Computed values

[r2SCAN meta-GGA] Sc3As2S (P-3m1): magnetic moment = 0.00 μ_B/atom
[r2SCAN meta-GGA] rock-salt NbC (Fm-3m): magnetic moment = 0.00 μ_B/atom
[r2SCAN meta-GGA] Cu5SrP3 (Cmcm): magnetic moment = 0.00 μ_B/atom
[r²SCAN+U] NiB4O7 (Cmcm): magnetic moment = 0.00 μ_B/atom
[rev-vdW-DF2] Ir2B (P63/mmc): magnetic moment = 0.00 μ_B/atom
[r2SCAN meta-GGA] Hg5O4Br2 (Ibam): magnetic moment = 0.00 μ_B/atom
[r2SCAN meta-GGA] Rb2MgSiTe4 (I-42m): magnetic moment = 0.00 μ_B/atom
[r2SCAN meta-GGA] Hf2Na6O7 (C2/c): magnetic moment = 0.00 μ_B/atom
[r2SCAN meta-GGA] Nd5Pb2Sn2 (Cmce) (remark: 4f moments left out): magnetic moment = 0.00 μ_B/atom
[r2SCAN meta-GGA] MnNiLiO4 (Imma): magnetic moment = 0.14 μ_B/atom
[r²SCAN+rVV10] Zn2ZrGe2 (P-3m1): magnetic moment = 0.00 μ_B/atom
[r²SCAN+D4] Sc3BiTe2 (Immm): magnetic moment = 0.00 μ_B/atom